Calculated properties

Formula; System; Method; Remark; Nuclear quadrupole coupling constant C_Q of ¹⁷O [MHz]
amorphous InGaZnO4; "O atom (bonded to 1 Ga and 3 Zn; 3.96 Å from the defect) at an O vacancy holding one H (charge -1; as H on metal; the missing O was bonded to 3 In and 1 Ga; nearest metals In at 1.6 Å, In at 1.8 Å, In at 2.2 Å, Zn at 3.5 Å and Ga at 3.6 Å)"; HSE06 on r²SCAN geometries; "such values missed their lab check; a learned potential made the glass; metals trap two of the electrons, and in HSE06 such forms are almost never as stable as charge +1"; 1.04